DFT results

[DFT (PBEsol)] 6-atom Pd cluster on a free-standing MoS2 monolayer with 1/16 of the top-layer S atoms removed, non-reacted adsorption configuration (remark: the same calculation in r2SCAN+rVV10 missed its lab check; the flat form isn't level): relative energy of the upright or heaped isomer with respect to the flat-lying isomer = -0.31 eV
[RPBE on rescaled r2SCAN geometries] cubic RuSi (ruthenium silicide) (Pm-3m), freestanding 1.09 nm thick membrane with (111) surface orientation, made, 13 atomic planes, both outermost planes Si, [10-1] transport at 300 K (remark: not checked against measurements): width-normalised ballistic conductance for a chemical potential shift of +0.1 eV = 6.33 G₀/nm